According to HSE06, SnK3Se3 (space group P2_1/c) has a calculated bandgap energy of 2.6 eV.
At the r²SCAN level, Cm6TeO12 (space group R-3) shows a rate of change of the band gap with pressure of -4.5 meV/GPa, a calculated bandgap volume deformation potential αV of 0.63 eV, a calculated aV (lowest direct gap) of 0.55 eV, a d ln M/d ln V of 0.06 and a bulk modulus B of 139 GPa.